Crystal; Symmetry; Case; Functional; Remark; Density of states within about 0.2 eV of the Fermi level [states/eV per atom]
rock-salt InAs; Fm-3m; (001) surface, 11.3 Å film; PBEsol; doubtful; 0.522